Computed values

r2SCAN on r2SCAN+rVV10 geometries predicts that a vacuum-separated HfO2 (100) slab containing 6 cation planes and constructed from the non-centrosymmetric orthorhombic structure (space group Pca2_1) (ε_biaxial = +3%, bare slab, polar axis ∥ [001]) (remark: not checked against measurements) has a parent-crystal energy at the film's strain, referenced to the bulk monoclinic P21/c phase at zero strain of 134.6 meV per cation. PBEsol on r2SCAN+rVV10 geometries gives a slab model of the tetragonal Hf0.5Zr0.5O2 (100) surface (P42/nmc, free-standing, 8 cation layers) (Miller indices referred to a 3.6 × 3.6 × 5.2 Å cell, alternating Hf and Zr planes, under +1.5% biaxial strain, clean surfaces) (remark: not checked against measurements) a parent-crystal energy at the film's strain, referenced to the bulk monoclinic P21/c phase at zero strain of 123.0 meV per cation.